With rev-vdW-DF2, we obtain for N adatom on Ir(111) precovered with 2.9 PF3 per nm² (cell cross-section 1.03 nm^2) a total net Bader charge summed over the adsorbate atoms of -0.74 e, a Δφ on adsorption of -0.01 eV and a highest-frequency harmonic mode of the adsorbate of 544 cm-1.
Calculations on CH3OH adsorbed on F-precovered Rh(111) with 11.9 F atoms per nm² (cell cross-section 1.01 nm^2) with rev-vdW-DF2 yield a total net Bader charge summed over the adsorbate atoms of 0.28 e, a Δφ on adsorption of -0.89 eV and a highest-frequency harmonic mode of the adsorbate of 3086 cm-1.
With r²SCAN+rVV10, we obtain for hexafluorobutadiene adsorbed on fluorinated rutile SnO2(110), with 4.7 terminal F and 4.7 bridging F per nm² (coverage 0.78 per nm², intact) (remark: the gap nearly closes, so it's sensitive to the cell and method) a q_ads (Bader, net) of 0.54 e, a shift in the local vacuum level above the surface upon adsorption of -2.04 eV and a magnitude of the net Hirshfeld spin moment on the adsorbate of 0.55 μB.
Calculations on adsorbed I on Cl-precovered (8.8 nm⁻²) Si-terminated RhSi(011) of MnP type (cell axes ordered b < a < c) (cell cross-section 1.58 nm^2) with rev-vdW-DF2 yield a total net Bader charge summed over the adsorbate atoms of 0.03 e, a Δφ on adsorption of -0.12 eV and a highest-frequency harmonic mode of the adsorbate of 137 cm-1.
With rev-vdW-DF2, we obtain for CoH(PF3)4 on CH3-covered, Si-terminated CoSi2(111) (CH3 coverage 4.0 nm⁻²) (cell cross-section 1.49 nm^2) a total net Bader charge summed over the adsorbate atoms of -0.16 e, a Δφ on adsorption of 0.09 eV and a highest-frequency harmonic mode of the adsorbate of 1875 cm-1.
With rev-vdW-DF2, we obtain for Al(CH3)3* on Al3Ta(110) (Al-terminated) with 17.9 Ta per nm² pre-adsorbed (cell cross-section 1.4 nm^2) (remark: an adsorbed state may be short-lived; it may split as it lands) a total net Bader charge summed over the adsorbate atoms of -0.59 e, a Δφ on adsorption of -0.43 eV and a highest-frequency harmonic mode of the adsorbate of 2997 cm-1.
Calculations on SiH2I2 adsorbed on Si-terminated C54-TiSi2(111) precovered with 3.7 N(CH3)2 per nm² (1.36 nm² cell) with rev-vdW-DF2 (remark: it may split as it lands) yield a total net Bader charge summed over the adsorbate atoms of 0.00 e, a Δφ on adsorption of 0.24 eV and a highest-frequency harmonic mode of the adsorbate of 2195 cm-1.
With rev-vdW-DF2, we obtain for TaBr5* on TaSi2(10-12) (Si-terminated) with 6.5 Br per nm² pre-adsorbed (cell cross-section 1.53 nm^2) a total net Bader charge summed over the adsorbate atoms of 0.00 e, a Δφ on adsorption of -0.20 eV and a highest-frequency harmonic mode of the adsorbate of 278 cm-1.
With r²SCAN+rVV10, we obtain for ZnEt2 adsorbed on fluorinated monoclinic ZrO2(001), with 7.5 bridging F per nm² (molecular adsorption, coverage 0.93 nm⁻²) a q_ads (Bader, net) of 0.11 e and a shift in the local vacuum level above the surface upon adsorption of -0.32 eV.
With r²SCAN+rVV10, we obtain for CO on α-quartz SiO2(0001) with a surface F density of 9.7 nm⁻² (molecular adsorption, coverage 0.70 nm⁻²) a q_ads (Bader, net) of 0.02 e and a shift in the local vacuum level above the surface upon adsorption of -0.05 eV.
Calculations on MoCl4 adsorbed on B-precovered Mo(321) with 16.2 B atoms per nm² (cell cross-section 1.11 nm^2) with rev-vdW-DF2 (remark: a pose with a barely broken bond is lower; an adsorbed state may be short-lived; it may split as it lands; the search may have missed a lower arrangement of the layer) yield a total net Bader charge summed over the adsorbate atoms of -0.74 e, a Δφ on adsorption of 0.37 eV and a highest-frequency harmonic mode of the adsorbate of 382 cm-1.
Calculations on Ta(NtBu)(NEt2)3 adsorbed on bare Pt(111) (molecular adsorption, coverage 0.60 nm⁻²) with r²SCAN+rVV10 yield a q_ads (Bader, net) of 0.65 e and a ΔΦ of -1.59 eV.
Calculations on WOCl4 adsorbed on the W-precovered (18.5 nm⁻²), Si-terminated (112) surface of tetragonal WSi2 (cell cross-section 1.24 nm^2) with rev-vdW-DF2 (remark: an adsorbed state may be short-lived; it may split as it lands; the layer is metastable) yield a total net Bader charge summed over the adsorbate atoms of -2.07 e, a Δφ on adsorption of 0.49 eV and a highest-frequency harmonic mode of the adsorbate of 555 cm-1.
With rev-vdW-DF2, we obtain for Me-amd adsorbed on Ru(10-15) precovered with 23.6 B per nm² (1.35 nm² cell, Me-amd: N,N'-dimethylacetamidinate) (remark: the surface itself rearranges; the layer rearranges into a higher form than its reference, and a lower one may exist; the search may have missed a lower arrangement of the layer) a total net Bader charge summed over the adsorbate atoms of -0.73 e, a Δφ on adsorption of -1.51 eV and a highest-frequency harmonic mode of the adsorbate of 3065 cm-1.
Calculations on MoCl5 adsorbed on bare In0.5Ga0.5As(110) (coverage 0.69 per nm², intact) with r²SCAN+rVV10 (remark: partly dissociated, with a bond stretched by over 18%; the alloy is an ordered stand-in) yield a q_ads (Bader, net) of -1.11 e, a shift in the local vacuum level above the surface upon adsorption of 0.69 eV and a magnitude of the net Hirshfeld spin moment on the adsorbate of 2.02 μB.
With rev-vdW-DF2, we obtain for Ru(dmbd) adsorbed on Al/Ru-terminated RuAl(110) (dmbd: 2,3-dimethylbutadiene) a total net Bader charge summed over the adsorbate atoms of -0.43 e, a work-function difference between the surface with and without the adsorbate, one adsorbate per 1.01 nm² of -0.70 eV and a highest-frequency harmonic mode of the adsorbate of 3125 cm-1.
Calculations on Si2H6 on freestanding 1L-WSe2 (molecular adsorption, coverage 0.66 nm⁻²) with r²SCAN+rVV10 (remark: some Bader basins are ill defined) yield a q_ads (Bader, net) of -0.01 e.
With r²SCAN+rVV10, we obtain for SiH3(NiPr2) adsorbed on GaN(0001) with OH on 3/4 of the top Ga atoms and H2O on the remaining 1/4 (molecular adsorption, coverage 0.95 nm⁻²) (remark: the slab has an unscreened polarization field; the surface is metastable, as it has a lower form) a q_ads (Bader, net) of 0.02 e and a shift in the local vacuum level above the surface upon adsorption of -0.29 eV.
With rev-vdW-DF2, we obtain for CH3CH(CH3)NCH surface species on a NiAl(100) slab with aluminum termination a total net Bader charge summed over the adsorbate atoms of -2.20 e, a work-function difference between the surface with and without the adsorbate, one adsorbate per 1.0 nm² of -0.45 eV and a highest-frequency harmonic mode of the adsorbate of 3017 cm-1.
With rev-vdW-DF2, we obtain for Sc(Me-amd)Cp2 adsorbed on Al/Sc-terminated Al3Sc(111) precovered with 2.5 CH3CH(CH2)CH3 per nm² (2.03 nm² cell, Me-amd: N,N'-dimethylacetamidinate) a total net Bader charge summed over the adsorbate atoms of -0.13 e, a Δφ on adsorption of -0.43 eV and a highest-frequency harmonic mode of the adsorbate of 3152 cm-1.
Calculations on ZnEt2 adsorbed on Cu(100), with half a layer of Cl in fourfold hollows (c(2×2)) (molecular adsorption, coverage 0.99 nm⁻²) with r²SCAN+rVV10 yield a q_ads (Bader, net) of 0.03 e and a ΔΦ of -0.05 eV.
With rev-vdW-DF2, we obtain for AlH3(N(CH3)3) adsorbed on Al/Co-terminated CoAl(110) precovered with 3.3 PF3 per nm² (cell cross-section 0.91 nm^2) a total net Bader charge summed over the adsorbate atoms of 0.46 e, a Δφ on adsorption of -1.91 eV and a highest-frequency harmonic mode of the adsorbate of 3107 cm-1.
With r²SCAN+rVV10, we obtain for SiMe2(NMe2)2 adsorbed on bare GaAs(110) (molecular adsorption, coverage 0.74 nm⁻²) a q_ads (Bader, net) of 0.06 e and a shift in the local vacuum level above the surface upon adsorption of -1.05 eV.
With rev-vdW-DF2, we obtain for Sc(CH3NCH2) on the Sc/Si-terminated ScSi(010) surface (c < a < b setting) a total net Bader charge summed over the adsorbate atoms of -0.34 e, a work-function difference between the surface with and without the adsorbate, one adsorbate per 1.16 nm² of 0.06 eV and a highest-frequency harmonic mode of the adsorbate of 2952 cm-1.
With rev-vdW-DF2, we obtain for Si2Cl6* on NbSi2(10-12) (Si-terminated) with 13.7 F per nm² pre-adsorbed (cell cross-section 1.53 nm^2) (remark: the surface itself rearranges; may include a further rebuilding of the surface) a total net Bader charge summed over the adsorbate atoms of 0.05 e, a Δφ on adsorption of -0.21 eV and a highest-frequency harmonic mode of the adsorbate of 594 cm-1.
With r²SCAN+rVV10, we obtain for Ta(NtBu)(NEt2)3 adsorbed on a free monolayer of h-BN (molecular adsorption, coverage 0.74 nm⁻²) a q_ads (Bader, net) of -0.01 e and a shift in the local vacuum level above the surface upon adsorption of -0.11 eV.
With rev-vdW-DF2, we obtain for Al(CH3)3* on Al3Ti(110) (Al-terminated) with 15.0 F per nm² pre-adsorbed (cell cross-section 1.4 nm^2) (remark: the surface itself rearranges; the layer has a lower arrangement that the search missed; may include a further rebuilding of the surface) a total net Bader charge summed over the adsorbate atoms of 0.07 e, a Δφ on adsorption of 0.89 eV and a highest-frequency harmonic mode of the adsorbate of 2992 cm-1.
With r²SCAN+rVV10, we obtain for W(CO)6 adsorbed on Ge(100)-(2×1), with one H on each dimer atom (coverage 0.78 per nm², intact) a q_ads (Bader, net) of -0.06 e and a shift in the local vacuum level above the surface upon adsorption of 0.01 eV.